First-principles data

HSE06 hybrid DFT gives Mg2Pb2TeSSe2 (P-1, No. 2) a direction-averaged hole mass m_h (harmonic mean) of 0.708 mₑ and an excess enthalpy over a mechanical mixture of C2/m MgPbSSe and C2/m MgPbTeSe of 27.07 meV/atom.

SOGGA predicts that Ba2Bi2S5 (C2/m, No. 12) (remark: doubtful) has a direction-averaged hole mass m_h (harmonic mean) of 0.342 mₑ.

r2SCAN meta-GGA gives MgZnSe2 (Pmc21) a direction-averaged hole mass m_h (harmonic mean) of 0.457 mₑ.

rev-vdW-DF2 gives Bi3Sb5O4S8 (Imm2, No. 44) (remark: doubtful: the gap is so narrow that the bands may be inverted) a direction-averaged hole mass m_h (harmonic mean) of 0.137 mₑ.

r2SCAN+D3(BJ) predicts that an ultrathin sheet of WMoSSe3 (P2/m, No. 10) (2-layer slab) has a direction-averaged hole mass m_h (harmonic mean) of 1.346 mₑ.

DFT (PBEsol) predicts that Sr2ScO3F (P4/nmm) has a direction-averaged hole mass m_h (harmonic mean) of 1.697 mₑ, an isotropic shear modulus μ (Hill approximation) of 47.86 GPa, an aggregate Young's modulus Y (VRH) of 124.4 GPa, an elastic modulus C11 of 172.0 GPa and an elastic modulus C12 of 69.87 GPa.

DFT-LDA predicts that Zr2Pd2AlSb (I-42d) has a direction-averaged hole mass m_h (harmonic mean) of 0.548 mₑ.

DFT-LDA predicts that HfZrSSe3 (Cm, No. 8) has a direction-averaged hole mass m_h (harmonic mean) of 0.255 mₑ.

TASK predicts that CuHg2AlS4 (I-4, No. 82) has a direction-averaged hole mass m_h (harmonic mean) of 0.553 mₑ.

DFT (PBEsol) predicts that LiBeAs (P63mc, No. 186) has a direction-averaged hole mass m_h (harmonic mean) of 0.228 mₑ, an isotropic shear modulus μ (Hill approximation) of 63.47 GPa, an aggregate Young's modulus Y (VRH) of 147.9 GPa, an elastic modulus C11 of 165.6 GPa and an elastic modulus C12 of 44.75 GPa.

rVV10 gives BiSbSe3 (Pmn21, No. 31) a direction-averaged hole mass m_h (harmonic mean) of 0.758 mₑ.

DFT-LDA gives CaOBr (C2/m, No. 12) (remark: doubtful) a direction-averaged hole mass m_h (harmonic mean) of 1.134 mₑ.

r2SCAN meta-GGA predicts that MnC2O6 (R-3) has a direction-averaged hole mass m_h (harmonic mean) of 1.778 mₑ and a maximum spin magnetic moment on a single atom of 2.694 μ_B.

rVV10 gives a sheet of Re2STe3 (P-1) (1 layer) (remark: doubtful: two programs disagree under rVV10) a direction-averaged hole mass m_h (harmonic mean) of 1.129 mₑ.

r2SCAN meta-GGA gives Ga2TeS5 (P1, No. 1) (remark: doubtful: two programs disagree under PBEsol) a direction-averaged hole mass m_h (harmonic mean) of 1.482 mₑ, an aggregate shear-wave velocity V_S of 1.817 km s⁻¹ and a Θ_D (elastic) of 202.6 K.

DFT (PBEsol) predicts that BaAl3GaO7 (P63, No. 173) (remark: doubtful: two programs disagree under PBEsol) has a direction-averaged hole mass m_h (harmonic mean) of 3.724 mₑ.

HSE06 hybrid DFT gives Cs2ThI4Br2 (I4/mmm, No. 139) (remark: doubtful) a direction-averaged hole mass m_h (harmonic mean) of 1.052 mₑ.

MS1 gives RbK2P (Fm-3m, No. 225) (remark: doubtful) a direction-averaged hole mass m_h (harmonic mean) of 1.249 mₑ.

r2SCAN+SOC predicts that In3Al2AsSb4 (C2, No. 5) has a direction-averaged hole mass m_h (harmonic mean) of 0.093 mₑ.

DFT (PBEsol) gives Au4In3SbO8 (R-3m) a direction-averaged hole mass m_h (harmonic mean) of 1.492 mₑ and an excess enthalpy over a mechanical mixture of R-3m AuInO2 and R-3m AuSbO2 of -18.99 meV/atom.

mBEEF predicts that NbV3O10 (P1, No. 1) (remark: doubtful) has a direction-averaged hole mass m_h (harmonic mean) of 2.299 mₑ.

SCAN predicts that MgTl2Cl4 (C2/m, No. 12) has a direction-averaged hole mass m_h (harmonic mean) of 1.196 mₑ.

r2SCAN meta-GGA gives InAl4P4As (R3m, No. 160) a direction-averaged hole mass m_h (harmonic mean) of 0.367 mₑ.

r2SCAN+D4 predicts that K2TlPO4 (Imm2) (remark: doubtful) has a direction-averaged hole mass m_h (harmonic mean) of 1.334 mₑ.

DFT (PBEsol) gives Cs2K2CdP2 (R-3m) a direction-averaged hole mass m_h (harmonic mean) of 1.282 mₑ, an isotropic shear modulus μ (Hill approximation) of 6.74 GPa, an aggregate Young's modulus Y (VRH) of 17.70 GPa, an elastic modulus C11 of 25.62 GPa and an elastic modulus C12 of 9.15 GPa.

DFT (PBEsol) gives LaAlTa2O8 (P2) (remark: doubtful) a direction-averaged hole mass m_h (harmonic mean) of 2.436 mₑ.

r2SCAN+D3(BJ) gives InGeS3 (C2/m, No. 12) (remark: doubtful) a direction-averaged hole mass m_h (harmonic mean) of 0.842 mₑ.

DFT-LDA gives an ultrathin sheet of HgNO3I (Pnma, No. 62) (2-layer slab) a direction-averaged hole mass m_h (harmonic mean) of 3.476 mₑ.

DFT-LDA gives an ultrathin sheet of Ge2O3 (R-3, No. 148) (2-layer slab) a direction-averaged hole mass m_h (harmonic mean) of 1.488 mₑ.

r2SCAN meta-GGA predicts that CuAgHgSiS4 (I-4, No. 82) has a direction-averaged hole mass m_h (harmonic mean) of 0.438 mₑ, an isotropic shear modulus μ (Hill approximation) of 22.22 GPa, an aggregate Young's modulus Y (VRH) of 60.43 GPa, an excess enthalpy over a mechanical mixture of I-42m Ag2HgSiS4 and I-42m Cu2HgSiS4 of 1.634 meV/atom, a Voigt-Reuss-Hill Poisson ratio ν_VRH of 0.360 and a v_L (polycrystal) of 4.373 km s⁻¹.

r2SCAN meta-GGA predicts that Cd2SnGeP3As (P1, No. 1) has a direction-averaged hole mass m_h (harmonic mean) of 0.146 mₑ, an isotropic shear modulus μ (Hill approximation) of 33.25 GPa, an aggregate Young's modulus Y (VRH) of 85.47 GPa, an excess enthalpy over a mechanical mixture of C2 Cd2Ge2P3As and C2 Cd2Sn2P3As of 3.644 meV/atom, a Voigt-Reuss-Hill Poisson ratio ν_VRH of 0.285 and a v_L (polycrystal) of 4.744 km s⁻¹.

MS1 gives Ba2Ca7Se3Te6 (Cm, No. 8) a direction-averaged hole mass m_h (harmonic mean) of 0.431 mₑ.